First-principles data

Crystal	Symmetry	Functional	⟨d_NN⟩ (Ag site, 9-fold coordination) [Å]
SnIn2Ag4Sb	Pm	r²SCAN	2.976